1. α-cristobalite SiO2(101) surface with a single-silanol density of 4.9 nm⁻², reaction O-SiMe3* + O3 → O-SiMe2(OOOMe)* (oxidant's insertion; following O-H* + SiMe3(NMe2) → O-SiMe3* + HNMe2; the grafted Si is bonded to one O of the surface), 1.63 nm² cell: r2SCAN+rVV10 Bader charge of the reacting Si atom at the transition state 3.00 e, Bader charge of the reacting C atom at the transition state -0.37 e
2. non-crystalline Si3N4 with 4.3 surface NH2 and 4.3 surface NH per square nanometer, reaction [CHO2]* + Hf(NMe2)4 → NMe2* + [CHO2]Hf(NMe2)3 (Hf(NMe2)4 = tetrakis(dimethylamido)hafnium) at a full inhibitor layer of HCOOH (bound by HCOOH + NH2* → CHO2* + NH3; 4.3 per nm²), 1.16 nm² cell: r2SCAN+rVV10 (remark: an unconfirmed saddle; one patch of a glass that a learned potential made; other bonds change too; the slab has a lower form) Bader charge of the reacting Si atom at the transition state 3.11 e, Bader charge of the reacting O atom at the transition state -1.33 e, Bader charge of the reacting Hf atom at the transition state 2.48 e, Bader charge of the reacting N atom at the transition state -1.60 e
3. pristine W(110), reaction SiMe2Cl2 → SiC2H6* + Cl* + Cl* (SiMe2Cl2 = dichlorodimethylsilane), 1.13 nm² cell: r2SCAN+rVV10 Bader charge of the reacting Si atom at the transition state 2.75 e
4. 4H-SiC(0001), with one H on each top Si atom, reaction Si-H* + MoOCl4 → Si-MoOCl3* + HCl, 0.98 nm² cell: r2SCAN+rVV10 (remark: on the hexagonally stacked one of this polytype's two terraces) Bader charge of the reacting Si atom at the transition state 2.19 e, Bader charge of the reacting H atom at the transition state 0.07 e, Bader charge of the reacting Mo atom at the transition state 2.21 e, Bader charge of the reacting Cl atom at the transition state -0.47 e